First-principles data

With r2SCAN, we obtain for an O atom (bonded to 2 In and 1 Ga; 2.77 Å from the defect) at two interstitial H from a split H2 (charge 0; as one H on metal and a hydroxyl; the metals nearest to either H are In at 1.7 Å, Ga at 2.5 Å, In at 2.7 Å, In at 2.8 Å and In at 3.0 Å) in a-In-Ga-O (cation ratio In:Ga = 2:1) (remark: such values missed their lab check; a learned potential made the glass) a ¹⁷O quadrupole coupling C_Q (eQV_zz/h) of 4.64 MHz and a η (EFG) of 0.53.